Relaxed structures from a DFT study of the L12 Al3Sc(111) / 4 atomic planes of Mo2N (fcc metal with ordered N in half of its octahedral holes)(001) / L12 Al3Sc(111) junction

They can include metastable forms and reference structures, such as a clean host or a free molecule. Learned potentials proposed many of the starting structures, and made any amorphous part.

The stack (Al90Mo40N20Sc30), relaxed in r2SCAN under constraints:
180
Lattice="5.8585 0 0 -2.9293 15.0242 0 0 0 43" pbc="T T F"
Al 1.465 0.838 6.5
Al 4.394 0.838 6.5
Sc 0 3.342 6.5
Al 2.929 3.342 6.5
Al 1.465 5.846 6.5
Al 4.394 5.846 6.5
Al 0 8.35 6.5
Sc 2.929 8.35 6.5
Al -1.465 10.854 6.5
Al 1.465 10.854 6.5
Sc 0 13.358 6.5
Al 2.929 13.358 6.5
Al 0 1.672 8.853
Sc 2.929 1.672 8.853
Al 1.465 4.176 8.853
Al 4.394 4.176 8.853
Sc 0 6.68 8.853
Al 2.929 6.68 8.853
Al -1.465 9.184 8.853
Al 1.465 9.184 8.853
Al 0 11.688 8.853
Sc 2.929 11.688 8.853
Al -1.465 14.192 8.853
Al 1.465 14.192 8.853
Al 1.469 2.487 11.176
Al 4.387 2.488 11.176
Al -0.002 5.024 11.186
Sc 2.925 5.021 11.204
Al 1.464 7.533 11.209
Al 4.388 7.534 11.205
Al 2.926 10.036 11.24
Al -1.47 12.516 11.248
Al 1.466 12.516 11.249
Al -0.001 15.009 11.242
Sc -0.003 10.016 11.286
Sc 2.929 15.009 11.264
Sc 0.003 3.297 13.451
Al 2.925 3.304 13.475
Al 1.474 5.863 13.548
Al 4.383 5.868 13.528
Al 1.462 0.818 13.619
Al 4.399 0.82 13.612
Sc 2.921 8.372 13.579
Sc -0.005 13.341 13.644
Al -0.005 8.345 13.681
Al -1.473 10.854 13.661
Al 1.455 10.852 13.666
Al 2.928 13.378 13.691
Al 1.506 4.179 15.633
Al 4.342 4.182 15.595
Sc 2.945 1.832 15.998
Sc -0.022 6.493 16
Al -1.464 9.041 15.998
Al 1.429 9.052 16.023
Al -1.434 14.287 16.047
Al 1.462 14.306 16.026
Al 2.924 6.548 16.102
Sc 2.927 11.675 16.061
Al -0.001 1.896 16.165
Al -0.003 11.679 16.275
N -0.006 5.709 18.145
N 2.93 2.566 18.156
Mo 1.457 4.13 18.316
Mo 4.399 4.126 18.264
N -0.005 11.66 18.312
Mo 1.449 1.057 18.407
Mo 1.477 7.21 18.409
Mo 4.416 1.05 18.473
Mo 4.366 7.208 18.478
N 2.933 8.702 18.451
Mo -1.466 10.188 18.472
Mo 1.474 10.162 18.525
Mo -1.493 13.136 18.547
Mo 1.479 13.106 18.489
N 2.923 14.596 18.496
Mo -0.01 2.65 20.112
Mo 2.937 5.623 20.104
Mo 2.92 2.602 20.247
Mo 0.002 5.657 20.246
Mo -0.016 8.649 20.229
Mo 0.01 14.641 20.236
Mo 2.923 11.638 20.286
N 4.388 4.131 20.437
Mo -0.001 11.645 20.408
N 1.469 1.136 20.521
N 1.451 7.128 20.52
Mo 2.924 8.668 20.5
Mo 2.923 14.623 20.535
N -1.459 10.166 20.638
N 1.45 13.122 20.647
N 0.005 2.654 22.233
N 2.915 5.61 22.224
Mo 4.387 7.111 22.336
Mo 4.389 1.156 22.37
N 0.005 8.648 22.351
N 2.924 11.643 22.433
N -0.014 14.64 22.35
Mo 1.464 4.133 22.463
Mo 1.448 1.136 22.641
Mo 4.386 4.125 22.584
Mo 1.474 7.128 22.635
Mo 1.455 10.114 22.624
Mo -1.462 13.169 22.624
Mo -1.476 10.161 22.76
Mo 1.47 13.134 22.765
Mo 2.938 2.648 24.346
Mo -0.029 5.623 24.323
N 4.396 1.189 24.419
Mo -0.002 2.675 24.399
Mo 2.943 5.593 24.381
N 4.387 7.082 24.376
Mo 2.951 8.562 24.398
Mo 2.901 14.719 24.392
Mo -0.016 8.567 24.464
Mo 0.011 14.721 24.462
N 1.459 4.147 24.558
Mo -0.008 11.642 24.554
Mo 2.928 11.64 24.606
N 1.464 10.076 24.716
N -1.472 13.219 24.724
Al 1.461 4.158 26.596
Al -1.466 9.39 26.715
Al 2.893 1.531 26.846
Sc 4.391 4.155 26.809
Al 0.03 6.766 26.825
Al 2.927 6.785 26.846
Al 1.459 14.046 26.761
Al 0 1.52 26.87
Sc 1.48 9.334 26.875
Sc -1.487 13.996 26.869
Al 0.037 11.679 27.237
Al 2.88 11.683 27.276
Al 1.459 0.823 29.187
Al -0.009 3.332 29.209
Al 2.919 3.33 29.204
Sc 1.459 5.818 29.226
Al 4.392 5.855 29.181
Sc 4.386 0.849 29.29
Al -0.003 8.319 29.252
Al 2.934 8.321 29.259
Al 0.009 13.365 29.321
Al 2.918 13.37 29.341
Sc -1.463 10.799 29.421
Al 1.46 10.807 29.395
Sc 1.461 2.494 31.583
Al 4.39 2.513 31.629
Al -0.006 4.993 31.622
Al 2.931 4.993 31.621
Al 1.463 7.486 31.629
Sc 4.393 7.486 31.607
Al 2.928 0.01 31.66
Al 5.852 0.011 31.664
Al 0.004 9.989 31.694
Al 2.922 9.989 31.694
Al -1.468 12.526 31.684
Sc 1.46 12.523 31.666
Al 0 1.661 34.016
Al 2.929 1.661 34.016
Al 1.464 4.165 34.016
Sc 4.393 4.165 34.016
Al 0 6.669 34.016
Al 2.929 6.669 34.016
Al -1.465 9.174 34.016
Sc 1.464 9.174 34.016
Al 0 11.678 34.016
Al 2.929 11.678 34.016
Sc -1.465 14.182 34.016
Al 1.464 14.182 34.016
Al 1.464 0.827 36.369
Sc 4.393 0.827 36.369
Al 0 3.331 36.369
Al 2.929 3.331 36.369
Sc 1.464 5.835 36.369
Al 4.393 5.835 36.369
Al 0 8.34 36.369
Al 2.929 8.34 36.369
Sc -1.465 10.844 36.369
Al 1.464 10.844 36.369
Al 0 13.348 36.369
Al 2.929 13.348 36.369

The stack (Al90Mo40N20Sc30), relaxed in r2SCAN under constraints:
180
Lattice="5.8585 0 0 -2.9293 15.0242 0 0 0 43" pbc="T T F"
Al 1.465 0.838 6.5
Al 4.394 0.838 6.5
Sc 0 3.342 6.5
Al 2.929 3.342 6.5
Al 1.465 5.846 6.5
Al 4.394 5.846 6.5
Al 0 8.35 6.5
Sc 2.929 8.35 6.5
Al -1.465 10.854 6.5
Al 1.465 10.854 6.5
Sc 0 13.358 6.5
Al 2.929 13.358 6.5
Al 0 1.672 8.853
Sc 2.929 1.672 8.853
Al 1.465 4.176 8.853
Al 4.394 4.176 8.853
Sc 0 6.68 8.853
Al 2.929 6.68 8.853
Al -1.465 9.184 8.853
Al 1.465 9.184 8.853
Al 0 11.688 8.853
Sc 2.929 11.688 8.853
Al -1.465 14.192 8.853
Al 1.465 14.192 8.853
Al 1.468 2.485 11.18
Al 4.389 2.486 11.181
Al -0.002 5.018 11.187
Sc 2.925 5.017 11.205
Al 1.465 7.53 11.203
Al 4.388 7.531 11.201
Al 2.926 10.038 11.234
Al -1.469 12.519 11.247
Al 1.465 12.518 11.249
Al -0.002 15.011 11.247
Sc -0.003 10.017 11.281
Sc 2.928 15.01 11.27
Sc 0.004 3.294 13.462
Al 2.926 3.293 13.481
Al 1.475 5.858 13.546
Al 4.381 5.863 13.524
Al 1.462 0.817 13.633
Al 4.4 0.82 13.626
Sc 2.922 8.372 13.562
Al -0.004 8.34 13.665
Al -1.475 10.856 13.653
Al 1.452 10.853 13.661
Sc -0.006 13.342 13.65
Al 2.927 13.379 13.697
Al 1.527 4.183 15.642
Al 4.322 4.186 15.6
Sc 2.949 1.827 16.02
Sc -0.026 6.49 15.982
Al -1.463 9.035 15.967
Al 1.427 9.045 16.005
Al 1.466 14.306 16.043
Al 2.922 6.573 16.052
Sc 2.926 11.667 16.057
Al -1.434 14.283 16.067
Al 0.004 1.938 16.239
Al -0.004 11.673 16.253
N 0.001 5.651 18.135
N 2.935 2.527 18.184
Mo 1.459 4.069 18.345
Mo 4.425 4.057 18.273
N -0.002 11.625 18.293
Mo 1.461 1.018 18.447
Mo 1.488 7.15 18.39
Mo 4.368 7.158 18.443
N 2.939 8.66 18.436
Mo -1.449 10.159 18.434
Mo 4.415 1.003 18.499
Mo 1.489 10.117 18.51
Mo 1.45 13.074 18.49
N 2.921 14.561 18.53
Mo -1.504 13.112 18.553
Mo 0.013 2.619 20.136
Mo 2.923 5.549 20.102
Mo 0.01 5.592 20.235
Mo 0.013 8.618 20.193
Mo 2.904 2.551 20.277
Mo 2.915 11.592 20.254
Mo -0.003 14.591 20.279
N 4.388 4.077 20.442
Mo 0.011 11.613 20.396
N 1.45 7.064 20.508
Mo 2.912 8.596 20.484
N 1.474 1.087 20.588
N -1.462 10.107 20.565
N 1.457 13.11 20.647
Mo 2.936 14.601 20.562
N 2.93 5.573 22.231
N -0.015 2.579 22.268
Mo 1.451 4.082 22.335
N -0.011 8.573 22.297
Mo 1.469 10.085 22.373
N 2.937 11.616 22.373
N 0 14.612 22.433
Mo 4.38 7.075 22.476
Mo 4.42 1.111 22.587
Mo 4.393 4.096 22.596
Mo 1.473 7.081 22.621
Mo -1.479 13.09 22.635
Mo 1.444 1.05 22.723
Mo -1.479 10.067 22.67
Mo 1.465 13.142 22.773
Mo 0.024 5.577 24.337
Mo 2.895 8.571 24.345
Mo -0.003 2.64 24.413
Mo 2.904 2.65 24.36
N 1.471 4.128 24.376
Mo 2.962 5.61 24.395
Mo 0.008 8.527 24.423
N 1.456 10.031 24.41
Mo 0.025 11.521 24.442
Mo 2.905 11.535 24.489
Mo 2.921 14.621 24.519
N 4.391 7.09 24.581
Mo -0.062 14.63 24.596
N 4.377 1.134 24.683
N -1.475 13.035 24.73
Al 4.4 7.033 26.62
Al 1.456 1.845 26.66
Sc 4.372 1.854 26.836
Al -0.024 4.409 26.818
Al 2.929 4.395 26.84
Sc 1.47 7.045 26.819
Al 1.471 12.192 26.808
Al 2.962 9.649 26.854
Al 0.012 9.668 26.89
Sc -1.438 12.2 26.908
Al 2.936 14.539 27.219
Al -0.009 14.543 27.266
Al 4.397 3.694 29.165
Al 0.001 6.197 29.207
Al 2.924 6.199 29.211
Sc -1.464 8.685 29.239
Al 1.469 8.721 29.206
Al 0.015 1.21 29.303
Al 2.926 1.217 29.329
Sc 1.465 3.712 29.267
Al 0.011 11.191 29.284
Al 2.933 11.189 29.275
Al -1.465 13.691 29.391
Sc 1.471 13.671 29.425
Al 1.468 5.375 31.625
Sc 4.397 5.357 31.579
Al 0.01 7.856 31.625
Al 2.929 7.856 31.626
Al -1.46 10.352 31.638
Sc 1.47 10.354 31.619
Sc 1.466 0.371 31.662
Al 4.397 0.378 31.681
Al 0.005 2.878 31.653
Al 2.929 2.879 31.657
Al -0.001 12.861 31.698
Al 2.94 12.86 31.698
Al 1.471 2.025 34.017
Sc 4.4 2.025 34.017
Al 0.006 4.529 34.017
Al 2.935 4.529 34.017
Sc 1.471 7.033 34.017
Al 4.4 7.033 34.017
Al 0.006 9.537 34.017
Al 2.935 9.537 34.017
Sc -1.458 12.041 34.017
Al 1.471 12.041 34.017
Al 0.006 14.545 34.017
Al 2.935 14.545 34.017
Al 0.006 1.191 36.37
Al 2.935 1.191 36.37
Sc 1.471 3.695 36.37
Al 4.4 3.695 36.37
Al 0.006 6.199 36.37
Al 2.935 6.199 36.37
Sc -1.458 8.703 36.37
Al 1.471 8.703 36.37
Al 0.006 11.207 36.37
Al 2.935 11.207 36.37
Al -1.458 13.711 36.37
Sc 1.471 13.711 36.37

The stack (Al90Mo40N20Sc30), relaxed in r2SCAN under constraints:
180
Lattice="5.8585 0 0 -2.9293 15.0242 0 0 0 43" pbc="T T F"
Al 1.465 0.838 6.5
Al 4.394 0.838 6.5
Sc 0 3.342 6.5
Al 2.929 3.342 6.5
Al 1.465 5.846 6.5
Al 4.394 5.846 6.5
Al 0 8.35 6.5
Sc 2.929 8.35 6.5
Al -1.465 10.854 6.5
Al 1.465 10.854 6.5
Sc 0 13.358 6.5
Al 2.929 13.358 6.5
Al 0 1.672 8.853
Sc 2.929 1.672 8.853
Al 1.465 4.176 8.853
Al 4.394 4.176 8.853
Sc 0 6.68 8.853
Al 2.929 6.68 8.853
Al -1.465 9.184 8.853
Al 1.465 9.184 8.853
Al 0 11.688 8.853
Sc 2.929 11.688 8.853
Al -1.465 14.192 8.853
Al 1.465 14.192 8.853
Al 2.926 0.021 11.235
Al 1.466 2.502 11.249
Al 4.389 2.502 11.247
Al -0.002 4.994 11.246
Al -1.461 7.494 11.179
Al 1.459 7.495 11.18
Sc -0.004 10.026 11.205
Al 2.927 10.028 11.187
Al -1.465 12.539 11.204
Al 1.459 12.54 11.202
Sc 5.855 0.001 11.282
Sc 2.929 4.994 11.268
Al -0.003 8.305 13.481
Sc 2.933 8.303 13.459
Al -1.454 10.867 13.548
Al 1.452 10.872 13.525
Al 1.471 5.828 13.622
Al 4.391 5.825 13.63
Sc -0.007 13.38 13.565
Al 1.453 0.837 13.66
Al 4.383 0.84 13.653
Sc -0.006 3.326 13.65
Al 2.927 3.363 13.691
Al 2.925 13.35 13.669
Al -1.41 9.188 15.641
Al 1.401 9.191 15.599
Al 1.47 4.296 16.036
Sc 0.02 6.837 16.015
Sc 2.903 11.499 15.987
Al 1.465 14.043 15.974
Al -1.501 14.055 16.01
Sc 2.926 1.658 16.056
Al 4.423 4.273 16.062
Al -0.008 11.572 16.067
Al 2.934 6.924 16.211
Al -0.002 1.659 16.252
N 2.929 10.68 18.137
N 0.005 7.559 18.18
N -0.002 1.634 18.291
Mo -1.469 9.104 18.345
Mo 1.486 9.097 18.272
Mo 4.411 0.166 18.432
Mo 4.389 6.05 18.444
Mo -1.444 12.182 18.391
Mo 1.439 12.193 18.443
N 0.009 13.691 18.441
Mo 1.489 0.123 18.507
Mo 1.45 3.081 18.488
N 2.92 4.569 18.526
Mo 1.486 6.037 18.497
Mo 4.353 3.119 18.552
Mo 2.941 7.652 20.133
Mo -0.008 10.579 20.104
Mo 2.939 10.626 20.236
Mo 2.942 13.651 20.194
Mo 2.914 1.601 20.252
Mo -0.004 4.599 20.277
Mo -0.026 7.585 20.274
Mo 0.011 1.622 20.395
N 1.459 9.109 20.442
N -1.479 12.098 20.509
Mo -0.017 13.63 20.487
N 4.396 0.117 20.563
N 1.457 3.121 20.645
Mo 2.937 4.612 20.558
N 4.403 6.121 20.586
N 0 10.605 22.231
N 2.914 7.611 22.268
Mo -1.479 9.115 22.334
N 2.918 13.607 22.298
Mo 1.47 0.095 22.368
N 2.936 1.626 22.371
N 0 4.622 22.431
Mo 1.45 12.109 22.476
Mo 4.38 3.099 22.634
Mo 1.491 6.145 22.588
Mo 1.465 9.131 22.596
Mo -1.454 12.117 22.622
Mo 4.379 0.077 22.668
Mo 4.375 6.084 22.724
Mo 1.466 3.154 22.77
Mo 2.955 10.612 24.337
Mo -0.034 13.608 24.345
N 1.457 0.043 24.404
Mo 0.025 1.53 24.441
Mo -0.025 7.685 24.36
Mo 2.928 7.675 24.414
N -1.457 9.163 24.375
Mo 0.034 10.647 24.395
Mo 2.936 13.563 24.423
Mo 2.906 1.546 24.487
Mo 2.92 4.63 24.519
Mo -0.054 4.636 24.595
N 1.463 12.125 24.581
N 4.385 3.048 24.727
N 1.449 6.17 24.686
Al 1.47 12.082 26.619
Al 4.385 6.907 26.676
Al 1.47 2.23 26.795
Sc 1.442 6.903 26.838
Al 0 9.443 26.844
Al 2.904 9.457 26.819
Sc -1.459 12.092 26.817
Al 0.033 14.7 26.85
Sc 4.421 2.229 26.902
Al 2.94 14.719 26.884
Al 2.941 4.57 27.219
Al -0.016 4.573 27.266
Al 1.467 8.745 29.167
Al 2.929 11.25 29.205
Al -0.005 11.251 29.21
Sc 1.464 13.737 29.237
Al -1.461 13.774 29.201
Al 0.011 1.219 29.28
Al 2.933 1.216 29.271
Al -0.004 6.269 29.33
Al 2.944 6.262 29.304
Sc -1.465 8.765 29.269
Sc 1.471 3.699 29.423
Al 4.393 3.717 29.39
Sc 1.47 0.382 31.617
Al 4.398 0.381 31.636
Al -1.462 10.428 31.625
Sc 1.467 10.41 31.579
Al -0.001 12.909 31.625
Al 2.938 12.909 31.623
Al -0.002 2.889 31.696
Al 2.939 2.888 31.696
Al 1.467 5.429 31.68
Sc 4.394 5.423 31.662
Al 0 7.932 31.657
Al 2.934 7.931 31.653
Al 1.47 2.069 34.016
Sc 4.4 2.069 34.016
Al 0.006 4.573 34.016
Al 2.935 4.573 34.016
Sc 1.47 7.077 34.016
Al 4.4 7.077 34.016
Al 0.006 9.581 34.016
Al 2.935 9.581 34.016
Sc -1.459 12.085 34.016
Al 1.47 12.085 34.016
Al 0.006 14.589 34.016
Al 2.935 14.589 34.016
Al 0.006 1.235 36.369
Al 2.935 1.235 36.369
Sc 1.47 3.739 36.369
Al 4.4 3.739 36.369
Al 0.006 6.243 36.369
Al 2.935 6.243 36.369
Sc -1.459 8.747 36.369
Al 1.47 8.747 36.369
Al 0.006 11.251 36.369
Al 2.935 11.251 36.369
Al -1.459 13.755 36.369
Sc 1.47 13.755 36.369

The stack (Al90Mo40N20Sc30), relaxed in r2SCAN under constraints:
180
Lattice="5.8585 0 0 -2.9293 15.0242 0 0 0 43" pbc="T T F"
Al 1.465 0.838 6.5
Al 4.394 0.838 6.5
Sc 0 3.342 6.5
Al 2.929 3.342 6.5
Al 1.465 5.846 6.5
Al 4.394 5.846 6.5
Al 0 8.35 6.5
Sc 2.929 8.35 6.5
Al -1.465 10.854 6.5
Al 1.465 10.854 6.5
Sc 0 13.358 6.5
Al 2.929 13.358 6.5
Al 0 1.672 8.853
Sc 2.929 1.672 8.853
Al 1.465 4.176 8.853
Al 4.394 4.176 8.853
Sc 0 6.68 8.853
Al 2.929 6.68 8.853
Al -1.465 9.184 8.853
Al 1.465 9.184 8.853
Al 0 11.688 8.853
Sc 2.929 11.688 8.853
Al -1.465 14.192 8.853
Al 1.465 14.192 8.853
Al 2.927 0.015 11.185
Sc 5.854 0.013 11.202
Al 1.458 2.526 11.205
Al 4.393 2.525 11.208
Al -0.003 5.028 11.24
Al -1.463 7.507 11.249
Al 1.459 7.507 11.247
Al 2.928 10 11.241
Al -1.471 12.503 11.175
Al 1.469 12.502 11.174
Sc 2.926 5.008 11.286
Sc 0 10 11.263
Sc 0.002 13.311 13.449
Al 1.454 0.86 13.525
Al 4.402 0.855 13.546
Al 2.925 13.318 13.471
Sc -0.008 3.363 13.579
Sc 2.925 8.332 13.643
Al -1.458 10.834 13.612
Al 1.463 10.832 13.617
Al 2.924 3.336 13.681
Al 1.456 5.846 13.662
Al 4.385 5.844 13.667
Al 0 8.368 13.693
Al -1.524 14.199 15.588
Al 1.509 14.196 15.628
Sc 2.904 1.483 15.997
Al 1.465 4.032 15.998
Al 4.357 4.041 16.027
Al -1.468 9.293 16.03
Al 1.497 9.274 16.048
Sc 2.948 11.845 15.993
Al -0.009 1.547 16.097
Sc -0.001 6.661 16.064
Al 0 11.922 16.176
Al 2.927 6.671 16.276
N 2.919 0.685 18.135
N 2.933 12.572 18.147
N 2.928 6.636 18.313
Mo -1.457 14.122 18.251
Mo 1.457 14.135 18.314
Mo 4.4 2.189 18.412
Mo 1.455 11.058 18.402
Mo 1.433 2.187 18.48
N 0.003 3.679 18.467
Mo 4.41 5.14 18.533
Mo 1.47 5.166 18.48
Mo -1.45 8.083 18.49
Mo 1.44 8.116 18.546
N -0.004 9.574 18.504
Mo -1.439 11.049 18.469
Mo -0.003 0.594 20.095
Mo -0.001 12.661 20.101
Mo 2.937 0.637 20.234
Mo 2.92 3.632 20.237
Mo 2.935 9.617 20.238
Mo 2.921 12.605 20.235
Mo 0 6.619 20.291
Mo 2.925 6.62 20.41
N -1.471 14.141 20.43
N 4.38 2.105 20.531
Mo -0.007 3.642 20.519
Mo -0.01 9.597 20.544
N 1.469 11.14 20.514
N 1.469 5.138 20.647
N -1.481 8.097 20.646
N -0.02 0.593 22.225
N 0.008 12.659 22.219
Mo 1.452 2.084 22.397
N 2.931 3.623 22.358
N -0.001 6.614 22.439
N 2.916 9.619 22.359
Mo -1.458 11.151 22.382
Mo 1.465 14.132 22.44
Mo 4.412 2.125 22.65
Mo 4.39 5.104 22.627
Mo 1.457 8.144 22.612
Mo 1.428 11.121 22.632
Mo -1.468 14.139 22.552
Mo 1.449 5.122 22.774
Mo -1.468 8.111 22.758
Mo 2.916 0.581 24.338
Mo 2.929 12.644 24.33
Mo 0.057 0.575 24.373
Mo 0.025 3.563 24.399
Mo -0.026 9.693 24.409
N -1.483 11.161 24.438
Mo -0.076 12.65 24.366
N 1.465 2.074 24.46
Mo 2.902 3.545 24.471
Mo 2.932 9.693 24.473
N 1.456 14.127 24.513
Mo 2.934 6.629 24.569
Mo -0.06 6.651 24.611
N 4.386 5.034 24.742
N 1.451 8.171 24.699
Al -1.472 14.112 26.34
Al -1.472 8.681 26.643
Sc 1.455 13.962 26.625
Al 0.007 1.579 26.947
Al 2.935 1.594 26.914
Al 1.458 4.035 26.856
Sc 4.406 4.161 26.901
Sc 1.442 8.773 26.857
Al 0.045 11.385 26.867
Al 2.846 11.39 26.86
Al 0.074 6.439 27.287
Al 2.848 6.44 27.253
Al -1.479 12.308 29.06
Al -0.028 14.782 29.129
Al 2.938 14.781 29.145
Al 4.384 2.26 29.214
Al -0.032 9.788 29.253
Al 2.929 9.788 29.253
Sc 1.454 12.242 29.331
Sc 1.457 2.3 29.362
Al -0.007 4.771 29.37
Al 2.912 4.776 29.352
Al 1.456 7.327 29.417
Sc 4.379 7.328 29.429
Al 1.452 0.588 31.648
Sc 4.38 0.618 31.622
Sc -1.478 10.646 31.613
Al -0.021 13.148 31.641
Al 2.925 13.149 31.644
Al -0.01 3.099 31.702
Al 2.919 3.099 31.697
Sc 1.455 5.605 31.694
Al 4.383 5.614 31.715
Al -0.008 8.137 31.716
Al 2.914 8.136 31.717
Al 1.452 10.628 31.666
Al -0.013 1.444 34.043
Al 2.916 1.444 34.043
Al 1.452 3.948 34.043
Sc 4.381 3.948 34.043
Al -0.013 6.452 34.043
Al 2.916 6.452 34.043
Al -1.478 8.956 34.043
Sc 1.452 8.956 34.043
Al -0.013 11.46 34.043
Al 2.916 11.46 34.043
Sc -1.478 13.964 34.043
Al 1.452 13.964 34.043
Sc 1.452 2.278 36.396
Al 4.381 2.278 36.396
Al -0.013 4.782 36.396
Al 2.916 4.782 36.396
Al 1.452 7.286 36.396
Sc 4.381 7.286 36.396
Al -0.013 9.79 36.396
Al 2.916 9.79 36.396
Al -1.478 12.294 36.396
Sc 1.452 12.294 36.396
Al -0.013 14.798 36.396
Al 2.916 14.798 36.396

The stack (Al90Mo40N20Sc30), relaxed in r2SCAN under constraints:
180
Lattice="5.8585 0 0 -2.9293 15.0242 0 0 0 43" pbc="T T F"
Al 1.465 0.838 6.5
Al 4.394 0.838 6.5
Sc 0 3.342 6.5
Al 2.929 3.342 6.5
Al 1.465 5.846 6.5
Al 4.394 5.846 6.5
Al 0 8.35 6.5
Sc 2.929 8.35 6.5
Al -1.465 10.854 6.5
Al 1.465 10.854 6.5
Sc 0 13.358 6.5
Al 2.929 13.358 6.5
Al 0 1.672 8.853
Sc 2.929 1.672 8.853
Al 1.465 4.176 8.853
Al 4.394 4.176 8.853
Sc 0 6.68 8.853
Al 2.929 6.68 8.853
Al -1.465 9.184 8.853
Al 1.465 9.184 8.853
Al 0 11.688 8.853
Sc 2.929 11.688 8.853
Al -1.465 14.192 8.853
Al 1.465 14.192 8.853
Al 1.469 2.487 11.176
Al 4.388 2.487 11.177
Al -0.002 5.024 11.186
Sc 2.925 5.021 11.205
Al 1.464 7.533 11.209
Al 4.388 7.534 11.205
Al 2.926 10.036 11.24
Al -1.469 12.516 11.248
Al 1.467 12.516 11.249
Al -0.001 15.009 11.242
Sc -0.003 10.017 11.287
Sc 2.929 15.009 11.265
Sc 0.003 3.297 13.452
Al 2.926 3.303 13.475
Al 1.474 5.863 13.548
Al 4.384 5.868 13.529
Al 1.463 0.817 13.621
Al 4.4 0.82 13.614
Sc 2.922 8.372 13.578
Sc -0.004 13.341 13.645
Al -0.005 8.344 13.681
Al -1.472 10.854 13.662
Al 1.455 10.852 13.668
Al 2.929 13.378 13.694
Al 1.509 4.18 15.633
Al 4.337 4.184 15.595
Sc 2.947 1.832 16.001
Sc -0.021 6.492 16
Al -1.464 9.039 15.997
Al 1.429 9.05 16.023
Al -1.433 14.285 16.049
Al 1.462 14.305 16.03
Al 2.925 6.552 16.097
Sc 2.928 11.672 16.063
Al 0 1.905 16.177
Al -0.002 11.677 16.276
N -0.004 5.701 18.145
N 2.933 2.558 18.158
Mo 1.46 4.121 18.316
Mo 4.408 4.111 18.265
N -0.001 11.652 18.314
Mo 1.453 1.047 18.409
Mo 1.481 7.201 18.409
Mo 4.419 1.041 18.475
Mo 4.368 7.199 18.479
N 2.936 8.694 18.454
Mo -1.463 10.181 18.474
Mo 1.479 10.154 18.527
Mo -1.489 13.129 18.549
Mo 1.482 13.098 18.491
N 2.927 14.587 18.498
Mo -0.006 2.641 20.114
Mo 2.941 5.615 20.104
Mo 2.926 2.596 20.249
Mo 0.008 5.652 20.246
Mo -0.013 8.639 20.23
Mo 0.013 14.632 20.238
Mo 2.926 11.629 20.288
N 4.394 4.125 20.438
Mo 0.005 11.639 20.409
N 1.475 1.129 20.522
N 1.457 7.122 20.521
Mo 2.93 8.662 20.503
Mo 2.929 14.618 20.537
N -1.453 10.16 20.639
N 1.457 13.115 20.648
N 0.011 2.648 22.234
N 2.921 5.604 22.224
Mo 4.393 7.103 22.333
Mo 4.394 1.149 22.371
N 0.01 8.641 22.351
N 2.93 11.636 22.435
N -0.008 14.634 22.352
Mo 1.471 4.127 22.464
Mo 1.456 1.132 22.642
Mo 4.395 4.121 22.585
Mo 1.482 7.125 22.635
Mo 1.462 10.106 22.626
Mo -1.456 13.162 22.625
Mo -1.468 10.157 22.761
Mo 1.479 13.13 22.766
Mo 2.946 2.643 24.348
Mo -0.021 5.618 24.323
N 4.405 1.184 24.421
Mo 0.006 2.671 24.4
Mo 2.951 5.587 24.382
N 4.396 7.078 24.373
Mo 2.96 8.557 24.399
Mo 2.91 14.715 24.393
Mo -0.007 8.564 24.465
Mo 0.02 14.717 24.463
N 1.467 4.143 24.56
Mo 0 11.638 24.556
Mo 2.935 11.639 24.608
N 1.474 10.072 24.717
N -1.463 13.215 24.725
Al 1.471 4.149 26.597
Al -1.456 9.379 26.719
Al 2.905 1.524 26.847
Sc 4.401 4.149 26.811
Al 0.041 6.76 26.826
Al 2.939 6.78 26.847
Al 1.47 14.035 26.759
Al 0.011 1.513 26.87
Sc 1.491 9.327 26.876
Sc -1.477 13.989 26.869
Al 0.046 11.672 27.238
Al 2.894 11.674 27.277
Al 1.47 0.816 29.188
Al 0.002 3.324 29.21
Al 2.93 3.322 29.206
Sc 1.47 5.811 29.227
Al 4.403 5.848 29.182
Sc 4.396 0.841 29.29
Al 0.008 8.312 29.254
Al 2.945 8.314 29.261
Al 0.019 13.357 29.322
Al 2.929 13.362 29.342
Sc -1.452 10.791 29.423
Al 1.471 10.8 29.396
Sc 1.472 2.486 31.585
Al 4.401 2.505 31.631
Al 0.005 4.986 31.624
Al 2.942 4.985 31.622
Sc -1.454 7.479 31.609
Al 1.474 7.479 31.63
Al 0.004 0.004 31.665
Al 2.939 0.003 31.662
Al 0.015 9.981 31.696
Al 2.933 9.982 31.696
Al -1.457 12.519 31.685
Sc 1.471 12.516 31.667
Al 0.011 1.654 34.018
Al 2.94 1.654 34.018
Al 1.475 4.158 34.018
Sc 4.405 4.158 34.018
Al 0.011 6.662 34.018
Al 2.94 6.662 34.018
Al -1.454 9.166 34.018
Sc 1.475 9.166 34.018
Al 0.011 11.67 34.018
Al 2.94 11.67 34.018
Sc -1.454 14.174 34.018
Al 1.475 14.174 34.018
Al 1.475 0.82 36.371
Sc 4.405 0.82 36.371
Al 0.011 3.324 36.371
Al 2.94 3.324 36.371
Sc 1.475 5.828 36.371
Al 4.405 5.828 36.371
Al 0.011 8.332 36.371
Al 2.94 8.332 36.371
Sc -1.454 10.836 36.371
Al 1.475 10.836 36.371
Al 0.011 13.34 36.371
Al 2.94 13.34 36.371
